First-principles data

When lutetium(III) oxide (Ia-3) is calculated with HSE06, the magnetic moment per atom is 0.0 μB per atom.

We ran r2SCAN on SrMg2Cu2 (C2/m) and found that its magnetic moment per atom is 0.0 μB per atom.

When orthorhombic inverse perovskite Ca3SiO (Pnma) is calculated with r2SCAN, the magnetic moment per atom is 0.0 μB per atom.

We ran r2SCAN on chalcopyrite zinc silicon diphosphide and found that its magnetic moment per atom is 0.0 μB per atom.

When GdCu2 (P6/mmm) is calculated with r2SCAN, the magnetic moment per atom is 0.0 μB per atom.

When CaNi31 (I4/mmm) is calculated with r2SCAN, the magnetic moment per atom is 0.7 μB per atom.

We ran r2SCAN on Sm3NiSi2 (Pnma) (remark: 4f moments left out; the magnetic order is undecided) and found that its magnetic moment per atom is 0.2 μB per atom.

We ran r2SCAN+rVV10 on Tl5Ag4Te4 (C2/m) and found that its magnetic moment per atom is 0.0 μB per atom.

When AlSi28C3 (I-43m) is calculated with r2SCAN, the magnetic moment per atom is 0.0 μB per atom.

When Cd2Pb2As3N (C2) is calculated with r2SCAN+rVV10, the magnetic moment per atom is 0.0 μB per atom.

We ran r2SCAN+rVV10 on KLuGe2O6 (C2/c) and found that its magnetic moment per atom is 0.0 μB per atom.

When PbCl2 (Fm-3m) is calculated with r2SCAN+rVV10, the magnetic moment per atom is 0.0 μB per atom.

We ran r2SCAN on DyFe2SiC (Cmcm) (remark: 4f moments left out) and found that its magnetic moment per atom is 0.0 μB per atom.

We ran HSE06+D3 on AgCuCdSiTe4 (I-4) and found that its magnetic moment per atom is 0.0 μB per atom.

When Ti3Ta3N (Fd-3m) is calculated with r2SCAN, the magnetic moment per atom is 0.0 μB per atom.

When Zr36Ge17BiN18 (P-6m2) is calculated with r2SCAN, the magnetic moment per atom is 0.0 μB per atom.

We ran r2SCAN on niocalite (Ca7NbSi4O17F) and found that its magnetic moment per atom is 0.0 μB per atom.

When Ni2Ga2Si (P-3m1) is calculated with r2SCAN, the magnetic moment per atom is 0.0 μB per atom.

We ran r2SCAN on Mn2Pd7Au3 (Fmmm) and found that its magnetic moment per atom is 0.0 μB per atom.

We ran r2SCAN+U on Mn2V3O8 (C2/m) and found that its magnetic moment per atom is 0.0 μB per atom.

We ran r2SCAN on Th3Pd2Cu (P21/m) and found that its magnetic moment per atom is 0.0 μB per atom.

We ran r2SCAN on TiMoB (Cmcm) and found that its magnetic moment per atom is 0.0 μB per atom.

When BaGe7N10 (Pc) is calculated with r2SCAN, the magnetic moment per atom is 0.0 μB per atom.

We ran r2SCAN+rVV10 on (NO2)8Ir(AsF6)7F6 (P-1) (remark: the magnetic order is undecided) and found that its magnetic moment per atom is 0.0 μB per atom.